Computed values

r2SCAN run on cubic Si in Fd-3m, substitutional O on the Si site at a perfect 60° dislocation, Burgers vector 1/2⟨110⟩, line along ⟨110⟩, glide plane (111), core structure: glide set, with a 5/7 ring and its core atoms paired along the line, one defect per 15.4 Å of line (remark: this method missed its lab check) finished: defect–dislocation interaction energy, attraction counted as positive, Fermi energy 0.21 eV above the valence band edge = 2.96 eV, defect–dislocation interaction energy, attraction counted as positive, Fermi energy 0.34 eV above the valence band edge = 2.96 eV
r2SCAN run on cubic SiC in F-43m, Si-site B at the Si core of the 90° Lomer dislocation, Burgers vector 1/2⟨110⟩, line along ⟨110⟩, glide plane (001), core structure: 5/7 ring, one defect per 12.3 Å of line (remark: this method missed its lab check in Si; the crystal between the cell's cores is strongly sheared) finished: defect–dislocation interaction energy, attraction counted as positive, Fermi energy 0.34 eV above the valence band edge = 2.07 eV, defect–dislocation interaction energy, attraction counted as positive, Fermi energy 1.66 eV above the valence band edge = 1.08 eV
HSE06 on r2SCAN geometries run on GaAs in F-43m, Mn on Ga's site at the Ga core of the perfect 60° dislocation, Burgers vector 1/2⟨110⟩, line along ⟨110⟩, glide plane (111), core structure: glide set, with a 5/7 ring and a single period, one defect per 16.0 Å of line (remark: the same calculation in r2SCAN missed its lab check in Si; includes the potential of a charged line, which depends on the cell) finished: defect–dislocation interaction energy, attraction counted as positive, Fermi energy 0.17 eV above the valence band edge = 0.64 eV, defect–dislocation interaction energy, attraction counted as positive, Fermi energy 1.08 eV above the valence band edge = 0.64 eV
HSE06 on r2SCAN geometries run on hexagonal GaN in P6₃mc, Cd_Ga at a c-type screw threading dislocation, Burgers vector [0001], line along [0001], lowest core structure found, one defect per 10.4 Å of line (remark: the same calculation in r2SCAN missed its lab check in Si) finished: defect–dislocation interaction energy, attraction counted as positive, Fermi energy 1.36 eV above the valence band edge = 1.84 eV, defect–dislocation interaction energy, attraction counted as positive, Fermi energy 3.07 eV above the valence band edge = 1.30 eV